Calculated properties

| Compound | Theory | Result |
|---|---|---|
| In0.3125Ga0.6875Sb/InP0.4375Sb0.5625 on In0.3125Ga0.6875Sb(001) | HSE06 + spin-orbit coupling | conduction band offset (InP0.4375Sb0.5625 relative to In0.3125Ga0.6875Sb) -0.209 eV; valence band offset (In0.3125Ga0.6875Sb relative to InP0.4375Sb0.5625) 0.297 eV; calculated energy gap of In0.3125Ga0.6875Sb 0.282 eV; calculated energy gap of InP0.4375Sb0.5625 0.370 eV |
| Hg0.3125Zn0.6875Se0.9375Te0.0625/Hg0.3125Cd0.6875S0.875Te0.125 on InP(001) | HSE06 + spin-orbit coupling | conduction band offset (Hg0.3125Cd0.6875S0.875Te0.125 relative to Hg0.3125Zn0.6875Se0.9375Te0.0625) -0.293 eV; valence band offset (Hg0.3125Zn0.6875Se0.9375Te0.0625 relative to Hg0.3125Cd0.6875S0.875Te0.125) 0.242 eV; calculated energy gap of Hg0.3125Zn0.6875Se0.9375Te0.0625 1.168 eV; calculated energy gap of Hg0.3125Cd0.6875S0.875Te0.125 1.118 eV |
| In0.375Al0.625P/Al0.0625Ga0.9375As on GaAs(001) | HSE06 + spin-orbit coupling | conduction band offset (Al0.0625Ga0.9375As relative to In0.375Al0.625P) 0.003 eV; valence band offset (In0.375Al0.625P relative to Al0.0625Ga0.9375As) -0.770 eV; calculated energy gap of In0.375Al0.625P 2.141 eV; calculated energy gap of Al0.0625Ga0.9375As 1.373 eV |
| interface of CdSeTe (25% Te) with CdS0.25Se0.625Te0.125 on a (110) GaSb substrate | HSE06 + spin-orbit coupling | conduction band offset (CdS0.25Se0.625Te0.125 relative to CdSe0.75Te0.25) -0.098 eV; valence band offset (CdSe0.75Te0.25 relative to CdS0.25Se0.625Te0.125) 0.266 eV; calculated energy gap of CdSe0.75Te0.25 1.158 eV; calculated energy gap of CdS0.25Se0.625Te0.125 1.326 eV |
| interface of GaP with InGaP (18.75% In) on a (001) GaP substrate | HSE06 + spin-orbit coupling | conduction band offset (In0.1875Ga0.8125P relative to GaP) -0.051 eV; valence band offset (GaP relative to In0.1875Ga0.8125P) -0.092 eV; calculated energy gap of GaP 2.218 eV; calculated energy gap of In0.1875Ga0.8125P 2.075 eV |
| interface of GaAsP (43.75% P) with AlGaAs (25% Al) on a (001) GaAs substrate | HSE06 + spin-orbit coupling | conduction band offset (Al0.25Ga0.75As relative to GaAs0.5625P0.4375) -0.072 eV; valence band offset (GaAs0.5625P0.4375 relative to Al0.25Ga0.75As) 0.024 eV; calculated energy gap of GaAs0.5625P0.4375 1.672 eV; calculated energy gap of Al0.25Ga0.75As 1.623 eV |
| CdS0.875Se0.125/Zn0.125Mg0.875Se on InP(001) | HSE06 + spin-orbit coupling | conduction band offset (Zn0.125Mg0.875Se relative to CdS0.875Se0.125) 1.099 eV; valence band offset (CdS0.875Se0.125 relative to Zn0.125Mg0.875Se) 0.228 eV; calculated energy gap of CdS0.875Se0.125 1.969 eV; calculated energy gap of Zn0.125Mg0.875Se 3.296 eV |
| interface of SiGe (78.125% Ge) with SiGe (59.375% Ge) on a (001) Si substrate | HSE06 + spin-orbit coupling | conduction band offset (Si0.40625Ge0.59375 relative to Si0.21875Ge0.78125) -0.075 eV; valence band offset (Si0.21875Ge0.78125 relative to Si0.40625Ge0.59375) 0.198 eV; calculated energy gap of Si0.21875Ge0.78125 0.590 eV; calculated energy gap of Si0.40625Ge0.59375 0.713 eV |